Simulation summary

Ni5Fe (P4/mmm, tetragonal) by PBEsol => net spin moment 0.93 μB per atom
Mn2FeAl3 (P4/mmm), +6.75% shear strain between [001] and [110] by PBEsol => net spin moment 0.69 μB per atom
AlMnF5 (Immm, orthorhombic), +1.6% isotropic strain within the (100) plane by LDA => net spin moment 0.71 μB per atom
VCo (Pm-3m, cubic) by r²SCAN+SOC => net spin moment 0.98 μB per atom
CuAgF6 (R-3, rhombohedral), +1.2% isotropic strain within the (11-20) plane by HISS => net spin moment 0.00 μB per atom
CuCoP (P4/nmm) by SOGGA => net spin moment 0.04 μB per atom
Heusler-type Mn3Si by r²SCAN+rVV10 (remark: doubtful: the run may have ended in a false, metastable or unconverged electronic or spin state) => net spin moment 0.75 μB per atom
Pt5Fe (Cmmm, orthorhombic) by LDA => net spin moment 0.73 μB per atom